Computed values

We ran PBEsol on RuPN in Cm, No. 8 and found that its theoretical E_gap is 0.00 eV.
We ran vdW-DF-C09 on ZrPt6Cu in P4/mmm and found that its density of states N(E) averaged over approximately E_F ± 0.2 eV is 0.876 states/eV per atom.
When Al8Au in I4/mmm, No. 139 is calculated with rSCAN, the density of states N(E) averaged over approximately E_F ± 0.2 eV is 0.307 states/eV per atom.
When VMgO3 in Cmcm, No. 63 (+1.6% biaxial strain parallel to (100)) is calculated with PBEsol, the magnetization M is 0.20 μB/atom.
We ran MACE-MPA-0 (machine-learned potential) on AlNi6Hf in Amm2, No. 38 and found that its volume per atom is 12.2 Å^3/atom.
When AlCu5Co in I4mm, No. 107 is calculated with r2SCAN, the density of states N(E) averaged over approximately E_F ± 0.2 eV is 0.362 states/eV per atom, the spin polarisation in the vicinity of the Fermi level is -22.91 % and the largest atomic spin magnetic moment is 1.872 μB.
When AuUCsSe3 in Cmcm, No. 63 is calculated with HSE06 (remark: doubtful: the result may have an error that comes from the set-up or the analysis), the largest atomic spin magnetic moment is 1.951 μB.
We ran PBEsol+D3(BJ)+U on a free-standing 2D crystal of Na2BrI (remark: doubtful) and found that its valence band maximum below the vacuum level is 6.25 eV.